Within r²SCAN, the (10-10) surface of LaAlWO6 [P-31c] is found to have a surface energy of 1.1 J/m2. the Na3TaSe4 (100) surface [#217] was studied in r²SCAN+rVV10, where its surface energy equals 0.3 J/m2.